Calculated properties

InSn2Sb in I-42d by r²SCAN+rVV10 -> C11 60.7 GPa, C12 33.4 GPa, C13 32.6 GPa, C33 61.1 GPa, C44 27.3 GPa, C66 28.1 GPa